Computed values

Formula  Space group  Case  Method  Density of states within about 0.4 eV of the Fermi energy [states/eV per atom]
Zr$_4$TaN$_4$  I4/m  v$_{Zr}^{×}$, 36-atom cell  optPBE-vdW  0.389
fluorite-type platinum dialuminide  Fm$\bar{3}$m  -  optPBE-vdW  0.391
Y2FeC4  Ibam  neutral C vacancy (7-fold site), 28-atom cell  r2SCAN meta-GGA  0.326
Ta$_4$WC$_2$N$_3$  Cm  N$_{C}^{×}$ (site 2 of 2), 30-atom cell  r2SCAN meta-GGA  0.275
Hf$_2$CS  R3m  N$_{S}$, 25% N  HSEsol  0.180
Nb$_2$TiVS$_8$  Cmmm  -  HSE06 hybrid DFT  0.462
MgHf$_3$N  Cmcm  As$_{N}$, 25% As  DFT (PBEsol)  0.579
CaTi2O4  Cmcm  P substituting for Ti, 12.5% P  r²SCAN+rVV10  0.351